PdNiCuAl in I-4m2 by DFT (r2SCAN) => N(E) within ~0.2 eV of EF 0.266 states/eV per atom, avg. Fermi velocity vF 8.571 10⁵ m/s, direction-averaged ωp 6.543 eV, ab-plane unscreened plasma frequency 5.502 eV, c-axis Drude plasma frequency 8.238 eV, direction-averaged resistivity scaling figure of merit (ρ0λ) 10.20 10⁻¹⁶ Ω m²
InGa3N3As in Cm by BEEF-vdW => N(E) within ~0.2 eV of EF 0.070 states/eV per atom
Mn2CuSi in P4/mmm, #123 by PBEsol+SOC => N(E) within ~0.2 eV of EF 0.548 states/eV per atom, maximum local spin moment 2.374 μ_B, maximum absolute site-resolved orbital moment m_orb 0.013 μ_B
molybdenum mononitride (MoN) in P6_3/mmc, #194, -2.4% equibiaxial strain in (10-10) by rev-vdW-DF2 => N(E) within ~0.2 eV of EF 0.383 states/eV per atom